Simulation summary

HSEsol run on Ca2PdIn (space group P4/mmm) finished: electronic DOS in a window of about ±0.4 eV centered on the Fermi energy = 0.420 states/eV per atom
N12 run on InGa4As4Sb (space group Imm2), (100) slab, 6.2 Å thick film finished: IP = 4.47 eV
GAM run on Hf6PtSn (space group Pm-3) finished: electronic DOS in a window of about ±0.4 eV centered on the Fermi energy = 1.069 states/eV per atom
DFT-PBEsol run on CaZn2Sb2 (space group P-3m1), (10-11) slab, 6.8 Å thick film finished: EA = 3.81 eV